Calculated properties

[r2SCAN+rVV10] CuAlP2Se6 in No. 146: elastic shear modulus = 20.3 GPa, elastic modulus = 50.0 GPa, transverse contraction ratio = 0.23, calculated density = 4.52 g/cc, bulk modulus −V(∂P/∂V) = 24.0 GPa, universal elastic anisotropy index = 4.9
[r2SCAN+U+rVV10] NaMo6Br13 in No. 2: magnetization M = 0.00 μB per atom
[r2SCAN] BaIrInGe in No. 129: average QTAIM atomic volume of Ba = 29.7 Å^3, average QTAIM atomic volume of Ir = 21.5 Å^3, average QTAIM atomic volume of In = 36.2 Å^3, average QTAIM atomic volume of Ge = 22.1 Å^3
[r2SCAN+rVV10] La2Ge2Bi in No. 65: N(E_F) = 0.38 per eV per atom
[r2SCAN+rVV10] YBiOSe2 in No. 129: mean Bader charge on yttrium atoms = 2.17 e, mean Bader charge on bismuth atoms = 1.11 e, mean Bader charge on oxygen atoms = -1.42 e, mean Bader charge on selenium atoms = -0.93 e
[r2SCAN] Zr3Zn4 in No. 139: ε_1 at 633 nm = -0.08, imaginary part of the dielectric function at 633 nm = 19
[r2SCAN+rVV10] TlMnNbTe3 in No. 11: total DOS at the Fermi energy calculated with SOC = 0.20 per eV per atom
[r2SCAN+rVV10] C14H10ClP in No. 4: m_e* at 3° from a = 1.7 m_e, m_e*[010] = 3.6 m_e, electron effective mass along a direction 3° from the reciprocal axis c* = 6.0 m_e
[r2SCAN] Gd4Si3S12 in No. 14: NN Si–S separation = 2.07 Å, NN Gd–S separation = 2.73 Å
[r2SCAN shifted to the HSE06 gap] Na2Ag2CuCl6 in No. 12: calculated E_onset − E_g = 0.04 eV, direct absorption edge (α = 10 μm⁻¹) = 1.81 eV, α_dir(589 nm) = 32 per μm, ideal PCE at 0.5 μm absorber thickness (direct transitions only) = 27.3 %
[r2SCAN] MnCu12Ga3 in No. 123: V/N = 12.2 Å³/atom
[r2SCAN+U] Rb2TlMn2F7 in No. 139: main component V_zz of the EFG tensor at Mn = -0.79 ×10²¹ V/m², EFG asymmetry parameter η at the Mn site = 0.00, size of the Mn NMR quadrupolar coupling C_Q = 6.29 MHz, highest-frequency Mn NQR line = 1.89 MHz
[r2SCAN] Hf2V3Ru in No. 166: CIE L* = 84, a* value = 2, b* = 4, chroma (C*_ab) = 5
[r2SCAN+rVV10] Cs3LaSb2Te6 in No. 12: average QTAIM atomic volume of Cs = 40.8 Å^3, average QTAIM atomic volume of La = 24.2 Å^3, average QTAIM atomic volume of Sb = 25.8 Å^3, average QTAIM atomic volume of Te = 47.6 Å^3
[r2SCAN] YFe3 in No. 166: C11 = 184 GPa, C12 = 73.2 GPa, C13 = 64.6 GPa, C33 = 212 GPa, C44 = 49.6 GPa, C14 = 6.2 GPa
[r2SCAN+rVV10 shifted to the HSE06 gap] Tl2PuBrCl4 in No. 166: direct absorption edge (α = 1 μm⁻¹) = 4.96 eV, calculated E_onset − E_g = 2.09 eV, direct absorption edge (α = 10 μm⁻¹) = 5.29 eV, α_dir(589 nm) = 0.00 per μm, ideal PCE at 0.5 μm absorber thickness (direct transitions only) = 1.0 %
[r2SCAN shifted to the HSE06 gap] K3AgMg2F9 in C2/m: n_b(589 nm) = 1.48, 589 nm refractive index for polarization 29° off the c-axis = 1.48, principal refractive index at 589 nm (31° from a) = 1.54
[r2SCAN] La3Co7Pt2 in R-3m: Co–Co nearest-neighbor distance = 2.52 Å, NN Co–Pt separation = 2.62 Å, NN La–Pt separation = 2.95 Å, NN La–Co separation = 2.98 Å
[r2SCAN+rVV10] Ba3Hf2Se7 in No. 139: hole effective mass in the ab plane = 1.2 m_e, m_h* along c = 0.54 m_e
[r2SCAN+U shifted to the HSE06 gap] Pb2MnWO6 in Pnma: refractive index for 589 nm light polarised parallel to the a-axis = 2.44, n_b(589 nm) = 2.53, refractive index along the c axis at 589 nm = 2.43
[r2SCAN+rVV10] barium titanium selenide in No. 20: V/N = 25.8 Å³/atom
[r2SCAN] Ca3Au2Bi in No. 164: elastic shear modulus = 19.6 GPa, elastic modulus = 51.0 GPa, transverse contraction ratio = 0.30, calculated density = 7.61 g/cc, bulk modulus −V(∂P/∂V) = 39.9 GPa, universal elastic anisotropy index = 0.79
[r2SCAN] monoclinic SrBiO3: average QTAIM atomic volume of Sr = 17.0 Å^3, average QTAIM atomic volume of Bi = 14.9 Å^3, average QTAIM atomic volume of O = 15.2 Å^3
[r2SCAN] Zr3RuZn2 in P4/mmm: V/N = 18.0 Å³/atom